Calculated properties

triclinic C₁₆H₁₂N₂O₂ in P-1 / r²SCAN+rVV10 / electron effective mass for density of states calculations: 2.8 m₀ / NC (300 K): 1.2e+20 cm^-3 / energy offset of the second conduction band from the first: 0.35 eV / hole effective mass: 4.2 m₀ / density of states effective mass of holes: 7.2 m₀ / effective density of states in the valence band at room temperature: 4.8e+20 cm^-3
orthorhombic Yb(SeO₃)Cl in Pnma / r²SCAN / electron effective mass for density of states calculations: 30 m₀ / NC (300 K): 4.1e+21 cm^-3 / energy offset of the next same-spin conduction band: 0.00 eV / hole effective mass: 4.9 m₀ / density of states effective mass of holes: 5.8 m₀ / effective density of states in the valence band at room temperature: 3.5e+20 cm^-3
C16H16O2S in P-1 / r²SCAN+rVV10 / electron effective mass for density of states calculations: 4.8 m₀ / NC (300 K): 2.7e+20 cm^-3 / energy offset of the second conduction band from the first: 0.29 eV / hole effective mass: 19 m₀ / density of states effective mass of holes: 12 m₀ / effective density of states in the valence band at room temperature: 1.1e+21 cm^-3
trigonal SmGdO₂S in P3m1 / r²SCAN / electron effective mass for density of states calculations: 1.3 m₀ / NC (300 K): 3.6e+19 cm^-3 / energy offset of the next same-spin conduction band: 0.31 eV / hole effective mass: 1.3 m₀ / density of states effective mass of holes: 2.9 m₀ / effective density of states in the valence band at room temperature: 1.2e+20 cm^-3
triclinic KIrHCl₆ in P1 / r²SCAN+rVV10 / electron effective mass for density of states calculations: 3.4 m₀ / NC (300 K): 1.6e+20 cm^-3 / energy offset of the next same-spin conduction band: 2.04 eV / hole effective mass: 3.7 m₀ / density of states effective mass of holes: 6.0 m₀ / effective density of states in the valence band at room temperature: 3.7e+20 cm^-3
monoclinic SrGaSbO₅ in C2/c / r²SCAN / electron effective mass for density of states calculations: 0.35 m₀ / NC (300 K): 5.1e+18 cm^-3 / energy offset of the second conduction band from the first: 2.98 eV / hole effective mass: 3.4 m₀ / density of states effective mass of holes: 6.3 m₀ / effective density of states in the valence band at room temperature: 4e+20 cm^-3
monoclinic K₃Na₂TcO₆ in C2/m / r²SCAN / electron effective mass for density of states calculations: 3.0 m₀ / NC (300 K): 1.3e+20 cm^-3 / energy offset of the second conduction band from the first: 0.21 eV / hole effective mass: 6.7 m₀ / density of states effective mass of holes: 9.7 m₀ / effective density of states in the valence band at room temperature: 7.6e+20 cm^-3
RbAuPuSe3 in Cmcm / r²SCAN+rVV10 / electron effective mass for density of states calculations: 7.4 m₀ / NC (300 K): 5e+20 cm^-3 / energy offset of the next same-spin conduction band: 0.00 eV / hole effective mass: 1.9 m₀ / density of states effective mass of holes: 3.0 m₀ / effective density of states in the valence band at room temperature: 1.3e+20 cm^-3
monoclinic KLiInAs₂ in C2/m / r²SCAN+rVV10 / electron effective mass for density of states calculations: 0.22 m₀ / NC (300 K): 2.6e+18 cm^-3 / energy offset of the second conduction band from the first: 0.72 eV / hole effective mass: 0.28 m₀ / density of states effective mass of holes: 0.82 m₀ / effective density of states in the valence band at room temperature: 1.9e+19 cm^-3
triclinic Ba₇Ag(BO₃)₆ in P-1 / r²SCAN / electron effective mass for density of states calculations: 5.5 m₀ / NC (300 K): 3.3e+20 cm^-3 / energy offset of the next same-spin conduction band: 0.52 eV / energy offset to the CBM of the other spin channel: 0.52 eV / hole effective mass: 4.7 m₀ / density of states effective mass of holes: 5.6 m₀
rhombohedral C₁₂H₃₀IN₆NaO₆ in R-3 / r²SCAN+rVV10 / electron effective mass for density of states calculations: 0.66 m₀ / NC (300 K): 1.3e+19 cm^-3 / energy offset of the second conduction band from the first: 1.41 eV / hole effective mass: 15 m₀ / density of states effective mass of holes: 12 m₀ / effective density of states in the valence band at room temperature: 1e+21 cm^-3
cubic RbBaAlH₆ in F-43m / r²SCAN / electron effective mass for density of states calculations: 0.42 m₀ / NC (300 K): 6.9e+18 cm^-3 / energy offset of the second conduction band from the first: 3.03 eV / hole effective mass: 0.99 m₀ / density of states effective mass of holes: 2.0 m₀ / effective density of states in the valence band at room temperature: 6.9e+19 cm^-3